{"compound": "antiperovskite potassium auride oxide", "method": "DFT (r2SCAN)", "me* [m_e]": 0.38}
{"compound": "KZnAs", "space_group": "P6_3/mmc, #194", "system": "+1.5% uniaxial strain along [0001], other dimensions held", "method": "DFT (PBEsol)", "mean nearest-neighbour distance [Å]": 2.795, "minimum distance from As to its nearest neighbors [Å]": 2.423, "longest As bond length in the first coordination shell [Å]": 2.423}
{"compound": "hexagonal trisodium phosphide", "space_group": "P6_3/mmc, #194", "method": "DFT (r2SCAN)", "lowest q = 0 optical phonon frequency ν_opt (minus sign if imaginary) [cm^-1]": 74.24}
{"compound": "rutile-type ruthenia", "system": "at 3 GPa", "method": "DFT (PBEsol)", "volumetric change [%]": -1.046}
{"compound": "WRuSi", "space_group": "F-43m, #216", "method": "MACE-MPA-0 (machine-learned potential)", "remark": "without LO-TO splitting", "top zone-centre optical mode [cm^-1]": 266}
{"compound": "titanium diantimonide (TiSb2)", "space_group": "I4/mcm, #140", "system": "+1.5% biaxial strain in the (001) plane, other dimensions held", "method": "vdW-DF2", "calculated band gap [eV]": 0.00}
{"compound": "L10 titanium monoaluminide", "system": "at 4 GPa", "method": "DFT (r2SCAN)", "phonon-limited in-plane resistivity ρab at 300 K [μΩ·cm]": 13.59, "e-ph resistivity at 300 K (I ∥ c) [μΩ·cm]": 24.44, "λe-ph": 0.380, "mean free path le of conduction electrons at 300 K [nm]": 6.431, "observed": "TiAl (phase not stated) at ambient pressure: resistivity 48.5 μΩ cm (fused sample)"}
{"compound": "antiperovskite MgCNi3", "system": "-1% biaxial strain in the (001) plane", "method": "PET-MAD-S 1.6 (machine-learned potential)", "energy relative to the unstrained structure [meV per atom]": 2.400, "mean biaxial stress (tension positive) [GPa]": -3.626}